Q: What does DFT-r2SCAN give for Au1 Pd1 Sn8 (No. 21) (-1.5% (001) biaxial strain)?
A: The density of states within about 0.2 eV of the Fermi level is 0.352 states/eV per atom and the mean in-plane stress, positive in tension is -1.973 GPa.

Task: estimate the DFT-r2SCAN result for Cd2 Cl1 Sb1 (No. 166).
Answer: energy of formation -0.40 eV/atom

Task: estimate the MS2 result for MnP-type NiSi (Pnma) (at 8 GPa).
Answer: density of states within about 0.2 eV of the Fermi level 0.246 states/eV per atom

Task: estimate the DFT-HSE06 result for CdSc2S4 (Aem2) (remark: doubtful: it includes the strain energy of another functional's geometry).
Answer: energy relative to the I-4 order 14.39 meV/atom

Q: What does DFT-PBE give for Ga1 In1 N6 Sc4 (No. 12) (-4.5% (001) biaxial strain)?
A: The volume is 11.0 Å³/atom.

Task: estimate the DFT-PBEsol result for Hf2 Ni1 Pt1 Sn2 (No. 160).
Answer: density 11.95 g/cm³, mean distance to the nearest neighbour 2.631 Å, lattice constant a 4.368 Å and mean distance from the Hf site to its first shell of neighbours 2.832 Å

Task: estimate the MACE-MPA-0+D3(BJ) (machine-learned potential) result for ordered Cd0.5Zn0.5S (No. 186) (under biaxial strain of +2% in the (10-10) plane, other dimensions fixed).
Answer: energy relative to the unstrained cell 8.141 meV/atom and mean in-plane stress, positive in tension 2.782 GPa

Q: What does PET-OMat-S+D3(BJ) (machine-learned potential) give for VCl2 (C2/m) (+0.75% biaxial strain in the (001) plane) (remark: doubtful: it relaxed to a cell whose proportions differ from the given one's by over 8%)?
A: The energy relative to the unstrained cell is 0.556 meV/atom and the mean in-plane stress, positive in tension is 0.623 GPa.

Q: What does DFT (LDA) give for Cs (Fm-3m) (remark: doubtful: it includes the strain energy of another functional's geometry)?
A: The energy relative to the bcc structure is 0.63 meV/atom.

Task: estimate the optB88-vdW result for W3MoSe8 (Pmm2) (+1% biaxial strain in the (010) plane).
Answer: calculated band gap 0.79 eV

Task: estimate the DFT-PBE result for Al1 Ga5 P6 (No. 146).
Answer: volume 20.9 Å³/atom

Q: What does DFT-PBEsol give for Cs2PtC2 (P-3m1)?
A: The calculated band gap is 1.13 eV.

Q: What does PBE+D3(BJ) give for Mo2 S4 Se2 W1 (No. 8) (under uniaxial strain of +0.75% in the [010] direction)?
A: The calculated smallest direct gap is 1.306 eV.

Q: What does DFT-PBE give for berlinite-type BPO4?
A: The calculated band gap is 7.00 eV.

Task: estimate the DFT-PBE result for N7 Nb2 Ti5 (No. 12) (33% unlike-species pairs, C2/m ordering).
Answer: energy of formation -1.51 eV/atom

Task: estimate the DFT-PBEsol result for T2-MgAl2C2.
Answer: calculated smallest direct gap 2.925 eV